Calculated properties

crystal	space group	system	method	remark	result
gaseous IrO3	-	name: iridium trioxide	binary-encounter-Bethe (BEB) theory on Hartree-Fock orbitals with an ωB97M-V threshold	not checked against measurements; its ionization threshold is unsure	total ionization cross section at an incident electron energy of 12 eV 0.0336 Å²
monoclinic zirconium oxide	P21/c, #14	Ti_Zr–Ca_Zr, in its lowest form at each charge	DD-r²SCAN	the pair may not be bound; not checked against measurements	relaxation volume in charge state -3 with the Fermi level at the valence band maximum 9.7 Å³; ΔV_rel (q = -3, EF = EC) 8.8 Å³
gas-phase conversion of TaCl4I to TaCl3I2 via protonolysis by HI with release of HCl	-	-	transition-state theory with Eckart tunneling on ωB97M-V//ωB97X-D3(BJ)	this method missed its lab check on rates	log10 of the ratio of reaction rate to collision rate at 100 °C in the high-pressure limit -9.2; log10 of the ratio of reaction rate to collision rate at 200 °C in the high-pressure limit -8.2; log10 of the ratio of reaction rate to collision rate at 300 °C in the high-pressure limit -7.5; log10 of the ratio of reaction rate to collision rate at 400 °C in the high-pressure limit -6.9
a shorted capacitor of wurtzite Al0.67Sc0.33N (0001) between Pt(111) electrodes	-	8 cation planes thick, ordered alloy with zigzag chains of the rarer cation, fcc Pt strained to fit the film, abrupt single-domain model, polarized from bottom to top, with one added N atom in the layer of cation plane 6 from the bottom, one per 55 Å², neutral cell, planes counted from the interface that the polarization points away from	r²SCAN+rVV10	not checked against measurements	layer-averaged cation Bader charge (cation layer 7) 2.23 e; layer-averaged cation Bader charge (cation layer 8) 2.19 e
wurtzite GaN	P63mc	Ca on Ga's site next to Fe on Ga's site, charge -1, spin 5/2, about Cs symmetry, nucleus: Fe with 4 N at 1.89 to 2.00 Å, part of the defect and with the most spin	HSE06	-	spin density integrated over the atom's Voronoi cell 4.095 electrons; l = 0 projected spin population in the atom's PAW sphere 0.017 electrons; l = 1 component of the spin population in the atom's PAW sphere 0.089 electrons; d-orbital spin population in the atom's PAW sphere 3.900 electrons
bilayer of PtSSe (Se-Pt-S from the bottom) on PtSSe (S-Pt-Se from the bottom) sliding from AbC AcB to AbC BaC stacking	-	sites lettered from the bottom, anions in capitals	rev-vdW-DF2	not checked against measurements; sensitive to the choice of valence shells	shear domain wall energy (Frenkel-Kontorova model) 0.867 eV/nm; tensile domain-wall energy per unit length in the FK model 1.436 eV/nm; domain wall width w_tensile (FK model) 4.93 nm
AlH(CH3)2Cl adsorbed on Al/Ru-terminated RuAl(110)	-	-	RPBE//rev-vdW-DF2	the same calculation in rev-vdW-DF2 missed its lab check; some starts fell apart, so it may be short-lived	formation energy w.r.t. Al(s) + CH4(g) + HCl(g) + H2(g) -0.51 eV
gas-phase ion-pair formation e⁻ + VCl3(NEt2) → VCl2(NEt2)⁺ + Cl⁻ + e⁻	-	-	r²SCAN-D4//ωB97X-D3(BJ)	not checked against measurements	0 K thermochemical limit for the reaction 7.57 eV
the product complex of the gas-phase ligand exchange WO(C2H5)F3 + Zn(C2H5)2 → WO(C2H5)2F2 + Zn(C2H5)F	-	singlet	ωB97X-D3(BJ)	-	Zn-F bond distance (bond that forms during the reaction) 1.96 Å; Mayer bond order of the Zn–F bond formed in the reaction 0.39
β-gallia	-	Ti_Ga–Ca_Ga, charge +1, spin 1/2, on the Ga site with 6 O at a mean 2.00 Å and the Ga site with 6 O at a mean 2.00 Å, about C1 symmetry, nucleus: O with 3 Ga at 1.84 to 1.97 Å, 2.79 Å from the atom with the most spin	DD-PBE0 on HSE06 geometries	-	isotropic ¹⁷O hyperfine constant A_iso -13.1 MHz; A_dip(¹⁷O) (A∥ = A_iso + 2A_dip) -10.2 MHz; CQ(¹⁷O) 4.30 MHz; spin density integrated over the atom's Voronoi cell 0.056 electrons
one nitrogen atom introduced into the amorphous Ta4N structure	-	in one cell, at the highest saddle of the easiest endless path, with nearby atoms Ta 2.02, Ta 2.12, Ta 2.15, Ta 2.33, Ta 2.33 Å away	r2SCAN	a learned potential made the glass	partial charge on nitrogen from Bader analysis -1.64 e; approximate partial volume of N 4.8 Å³; maximum host-atom displacement (Ta atom) 0.39 Å
amorphous In-Ga oxide (In:Ga = 1:5)	-	O atom (bonded to 3 Ga; 3.58 Å from the defect) at an O vacancy holding one H (charge -1; as H on metal; the missing O was bonded to 3 Ga; nearest metals Ga at 1.8 Å, Ga at 1.8 Å, Ga at 2.0 Å, Ga at 3.3 Å and Ga at 3.6 Å)	LAK on r²SCAN geometries	such values missed their lab check; a learned potential made the glass; metals trap two of the electrons, and in HSE06 such forms are almost never as stable as charge +1	¹⁷O QCC (C_Q) 6.62 MHz
SiO2(101) (α-cristobalite, 4.9 single silanols/nm²)	-	reaction Ge-O-H* + LaCp3 → Ge-O-La(C5H5)2* + CpH (next cycle's ligand exchange; following O-H* + GeCl4 → O-GeCl3* + HCl and then O-GeCl3* + H2O → O-GeCl2(OH)* + HCl and then O-GeCl2(OH)* + H2O → O-GeCl(OH)2* + HCl and then O-GeCl(OH)2* + H2O → O-Ge(OH)3* + HCl; the grafted Ge is bonded to one O of the surface), 1.63 nm² cell	transition-state theory on HSE06-D3(BJ)//r²SCAN+rVV10 with a ωB97M-V cluster correction	r2SCAN+rVV10 missed its lab check on barriers; the products lie above the transition state	log10(k/s⁻¹) from the adsorbed state at 100 °C 3.3; log10(k/s⁻¹) from the adsorbed state at 200 °C 5.4; log10(k/s⁻¹) from the adsorbed state at 300 °C 6.7; log10(k/s⁻¹) from the adsorbed state at 400 °C 7.7
bare (100) face of TiN	-	N atom (in C10H24N3W; bonded to C and W, and to Ti of the surface) of the adsorbed product of the step W(NtBu)2(NMe2)2 → W(NtBu)2(NMe2)* + NMe2*, coverage 0.86 per nm²	r²SCAN ΔSCF on r²SCAN+rVV10 geometries	its lab check passed, but had no case like this; the product may have lower forms	N 1s BE (vs. EF, one-point calibration to experiment) 397.47 eV; XPS chemical shift of N 1s from the substrate component 0.25 eV; N 1s XPS shift due to initial-state effects, measured from the substrate's own peak 0.12 eV; N 1s core-level shift from the substrate line (final-state part only) 0.13 eV
amorphous In-Zn oxide (In:Zn = 5:1)	-	O atom (bonded to 3 In and 1 Zn; 3.71 Å from the defect) at interstitial H (charge +1; as a hydroxyl; nearest metals In at 2.6 Å, In at 2.7 Å, In at 2.8 Å, In at 2.9 Å and In at 3.1 Å)	r2SCAN	not checked against measurements; a learned potential made the glass; without the cell's charged background, about 0.2 eV higher per unit of positive charge; with the core hole its sign may differ	initial-state oxygen 1s core-electron binding energy minus its mean value in the film without defects 0.17 eV; initial-state O 1s core-level binding energy shift relative to the same atom in the defect-free structure 0.14 eV
HfN	Fm-3m	V migration by the vacancy mechanism, on Hf's site, paired with a vacancy of Hf	PBEsol on r²SCAN geometries	not checked against measurements	solute–vacancy binding enthalpy at 0 K (positive when the pair is bound) 0.13 eV